Computed values

Calculations on a ScCoNiGe₂(100) slab (I4̄m2) (3.8 Å film) with hybrid DFT (HSE06) (remark: doubtful) yield a work function of 4.20 eV. With DFT-PBEsol, we obtain for the (100) surface of Hf5In2 (C2/m) (12.6 Å film) a work function of 3.77 eV. With DFT (r2SCAN), we obtain for the (10-10) surface of LaNiAl4Ge2 (R-3m) (5.9 Å film) a work function of 4.08 eV. Calculations on a RuFe₂Al₃(110) slab (P4/mmm) (4.1 Å film) with PBEsol+SOC yield a work function of 4.68 eV. With SOGGA, we obtain for a NbV₅(101̄0) slab (P3̄m1) (14.8 Å film) a work function of 3.86 eV. Calculations on a BaPdAs(112̄0) slab (P6̄m2) (4.3 Å film) with HISS yield a work function of 3.86 eV. Calculations on the (100) surface of Pt2Pd2Ni5 (C2/m) (20.8 Å film) with DFT (r2SCAN) yield a work function of 4.65 eV. Calculations on a (10-10) film of SrMgGa4 (about 12 Å thick (on the ordered crystal's own axes), with Pb for the outermost Ga) with MS-PBEl yield a work function of 3.87 eV.